{"compound": "Mn-Co-Pd compound MnCo2Pd", "space_group": "P4mm", "method": "DFT (PBEsol)", "remark": "without LO-TO splitting", "top zone-centre optical mode [cm-1]": 267}